| formula | space group | theory | atomic volume [A^3/atom] |
|---|---|---|---|
| In5GeSeS3 | Cm | PBEsol | 22.3 |